Computed values

- monoclinic RuSnTe(100) surface (P21/c), outermost layer Sn, subsurface Ru: r2SCAN Sn surface-atom displacement along the outward normal, referenced to the slab center -0.15 Å
- orthorhombic GaSr2AsSe5(100) surface (Cmc21), outermost layer GaSr2AsSe5, subsurface GaSr2AsSe5: r2SCAN+rVV10 directionally averaged tensile surface stress 0.0 N/m
- trigonal CdMg4Se5 (P3m1), Se monovacancy (VSe), 1a position with (x, y, z) = (0, 0, 0.72): r2SCAN+rVV10 with HSE06 band edges ZPL (h⁺ capture at q = +1) 1.35 eV, relaxation energy E_rel (hole capture, initial charge +1) 0.51 eV, ⟨ħω⟩ (h⁺ capture, initial q = +1) 11 meV, Huang–Rhys factor S (lower bound, hole capture, q = +1) 46.6, crossing-point barrier for nonradiative multiphonon hole capture by the center in charge state +1 0.34 eV, emission peak energy for radiative hole capture in charge state +1 0.84 eV
- orthorhombic Zr3N4(101) surface, outermost layer ZrN, subsurface N, from the bulk band edges: r2SCAN conduction band minimum below the vacuum level 3.33 eV
- monoclinic HfLi2O3 (C2/c), Hf monovacancy (VHf), Δμ at the growth limit of lowest defect ΔHf: r2SCAN with HSE06 band edges E_form at the VBM (q = +4) 2.71 eV, E_form at the VBM (q = +3) 3.50 eV, E_form at the VBM (q = +1) 5.46 eV, E_form at the VBM (q = 0) 6.54 eV, E_form at the VBM (q = -1) 8.14 eV, E_form at the VBM (q = -2) 9.96 eV
- orthorhombic Ir3RhNb4(001) surface (Pmmm), outermost layer NbRh, subsurface NbIr and, on the other side, outermost layer NbIr, subsurface NbIr and NbIr: r2SCAN mean specific surface energy 2.79 J/m², mean tensile surface stress averaged over in-plane directions 3.1 N/m
- rhombohedral NpHAt2 (R3m): r2SCAN+rVV10 monolayer strain on release from the crystal 0.0 %, bulk interlayer spacing 8.01 Å, shortest interlayer contact 4.23 Å
- tetragonal Mo2PrTlO8(100) surface (P4/nnc), outermost layer 2 O, subsurface 2 O and TlPrMo2, from the bulk band edges: HSE06 (remark: 4f levels left out) E_vac − E_VBM 8.06 eV
- cubic AgK2Sb3O9 (Pn-3), Ba dopant on a K site (BaK): DD-RSH-CAM (0/+1) CTL above the VBM 4.85 eV, (0/+1) CTL below the CBM 0.05 eV
- Ba2GdCl7 (P21/c), (001) surface, ending in Cl over Ba, Cl and Cl, from the bulk band edges: HSE06 conduction band minimum below the vacuum level 1.51 eV
- y-Y2Si2O7, (Si_Y + Y_Si) defect complex, charge: 0: r2SCAN (remark: ends as another defect, in which an exchanged atom lies far from the site that it was given) antisite pair formation energy (nearby sites) 5.10 eV
- β-ThCl4, native Cl interstitial (Cl_i): r2SCAN+rVV10 with HSE06 band edges zero-phonon line for electron capture in charge state 0 4.34 eV, lattice relaxation energy for electron capture by the 0 charge state 1.83 eV, Eem (radiative e⁻ capture, initial charge 0) 2.51 eV, luminescence band width at 300 K for capture of an electron by the defect with charge 0 0.75 eV
- monoclinic Al2GaTe3 (C2/m): r2SCAN+rVV10 formation energy per atom -0.44 eV atom⁻¹
- InGa2As3 (Cc), interstitial Ga, in the growth that favours it most: r2SCAN+rVV10 with HSE06 band edges (remark: further charges may be stable) formation energy with the Fermi level at midgap 2.46 eV
- tetragonal InZn2AgS4 (I-42m), Co dopant on a Zn site (CoZn): r2SCAN with HSE06 band edges (remark: further charges may be stable) number of unpaired electrons in the 0 charge state 3
- tetragonal IrLa2O5(210) surface (I4/m), outermost layer LaO, subsurface IrO3, from the bulk band edges: r2SCAN E_vac − E_VBM 4.17 eV
- orthorhombic AlGd(100) surface (Cmcm), outermost layer Gd, subsurface 2 Al: r2SCAN workfunction 2.75 eV
- tetragonal NbZr4Te4(310) surface (I4/m), outermost layer Te, subsurface Zr, Te and Zr: r2SCAN Te surface-atom displacement along the outward normal, referenced to the slab center -0.01 Å
- monoclinic SbS2 (C2/m), Sb monovacancy (VSb), Δμ at the growth limit of lowest defect ΔHf: r2SCAN+rVV10 with HSE06 band edges (remark: further charges may be stable) formation energy with the Fermi level at midgap 1.23 eV
- rock-salt PbSe(111) surface, outermost layer a half layer of Pb, subsurface Se: r2SCAN+rVV10 surface energy γ 0.53 J/m²
- α-GeTe, I dopant on a Te site (ITe): r2SCAN+rVV10 with HSE06 band edges (remark: further charges may be stable) (0/+1) CTL above the VBM 0.72 eV, (0/+1) CTL below the CBM 0.00 eV
- monoclinic In4Au2Ba3(001) surface (C2/m), outermost layer Au, subsurface In: r2SCAN workfunction 3.31 eV
- trigonal Ba3TeS2(10-11) surface (P-3m1), outermost layer a half layer of Te, subsurface Ba: r2SCAN+rVV10 surface energy γ 0.61 J/m²
- hexagonal ZnTe (P63mc), Te monovacancy (VTe), Δμ at the growth limit of lowest defect ΔHf: r2SCAN+rVV10 with HSE06 band edges (remark: further charges may be stable) formation energy with the Fermi level at midgap 2.45 eV
- zinc-blende GaAs (F-43m), Ga on As's site next to interstitial H: HSE06 (remark: shallow levels aren't counted) highest stable q 1 e, lowest stable charge state q_min -1 e
- trigonal CsTa3O12Se2 (P-3m1), F dopant on an O site (FO), 6i position, fractional coordinates 0.17, 0.83, 0.39: HSE06 (0/+1) CTL above the VBM 4.13 eV, (0/+1) CTL below the CBM 0.01 eV
- wurtzite GaN, Ga–C complex (Ga_i–C_N): HSE06 total spin moment for q = +2 0 μB, total spin moment for q = 0 0 μB
- tetragonal AlZnBa6(001) surface (I4/mmm), outermost layer 2 Ba, subsurface ZnAl: r2SCAN workfunction 2.53 eV
- La(CN2)F (Cmcm), (110) surface, ending in F over La, from the bulk band edges: r2SCAN conduction band minimum below the vacuum level 2.52 eV
- BaAl2Se4 (Cccm), (010) surface, ending in half a plane of Ba over Se, from the bulk band edges: r2SCAN+rVV10 conduction band minimum below the vacuum level 0.88 eV
- monoclinic NiAg2SrF6(001) surface (P21/c), outermost layer 2 F, subsurface SrNi, from the bulk band edges: HSE06 conduction band minimum below the vacuum level 2.87 eV
- cubic Al4SbAs3(100) surface (P-43m), outermost layer a half layer of Al, subsurface SbAs, from the bulk band edges: HSE06 E_vac − E_VBM 5.45 eV